According to DFT-HSE06, w-ZnO (fully relaxed cell) (remark: not checked against measurements) has a stiffened longitudinal acoustic velocity along c of 6.46 km/s.

At the r2SCAN+rVV10 level, wurtzite Al0.75Sc0.25N doped with 16.7% La on the cation sites ((0001) layer biaxially strained by +1%, one Al28Sc12La8N48 quasirandom cell, no configurational averaging) (remark: not checked against measurements) shows a stiffened longitudinal acoustic velocity along c of 7.53 km/s.

According to DFT-PBEsol, wurtzite AlN doped with 33.3% In on the cation sites ((0001) layer biaxially strained by +2%, one Al32In16N48 quasirandom cell, no configurational averaging) (remark: not checked against measurements) has a stiffened longitudinal acoustic velocity along c of 7.91 km/s.

At the DFT-r2SCAN level, wurtzite AlN with Hf on 6.25% of the cation sites and compensating vacancies on 2.08% of the cation sites ((0001) film at -1% biaxial strain, one quasi-random Al44Hf3N48 cell) (remark: not checked against measurements) shows a stiffened longitudinal acoustic velocity along c of 9.84 km/s.